First-principles data

| Compound | Space group | System | Theory | Result |
|---|---|---|---|---|
| intermetallic Zr₂PdCu₃In₂ | P4̄m2 | Ag replacing In, site fraction 1/8 | HSE06 hybrid DFT | DOS near EF (about ±0.4 eV) 0.250 states/eV per atom |
| Co2Ni2Cu3 | R-3m | - | GGA-PBEsol | E_f 0.0 eV per atom |
| Cu₂MoCl₆ (copper molybdenum chloride) | R3̄ | two-dimensional (2D) nanosheet, 2-layer stack | r2SCAN+D3(BJ) | total magnetic moment per atom 0.2 μB/atom |
| Rb4CuSi2O7 | P-1 | S substituting for O (site 3 of 4), 1 in 14 | PBEsol+DMFT | largest paramagnetic-state d-shell local moment at long times 0.821 μB; maximum short-time (τ = 0) d-shell moment 0.924 μB |